* HfZr5C [Cm]: AM05 (remark: doubtful: it includes the strain energy of another functional's geometry) energy of mixing ΔE_mix (reference states: Hf6C and Zr6C, both in space group P-31m) 0.620 meV/atom